## GdLuCu2Si2 (P-3m1), 1 + 1 superlattice
SOGGA results
magnetic moment: 1.18 μB per atom

## Eu<sub>2</sub>Ir<sub>3</sub>Pt (R-3m, #166)
LDA (VWN) results
magnetic moment: 2.17 μB per atom